Within r²SCAN, tetragonal rubidium niobate (P4mm, tetragonal) is found to have a formation energy per atom of -2.7 eV per atom.
Within r2SCAN+rVV10, LiCdSb (F-43m) is found to have a formation energy per atom of -0.5 eV per atom.
Within r²SCAN, cubic Ga4As3P (P-43m, cubic) is found to have a formation energy per atom of -0.5 eV per atom.
Within r2SCAN+rVV10, orthorhombic POCl2F (Cmc21, orthorhombic) is found to have a formation energy per atom of -1.7 eV per atom.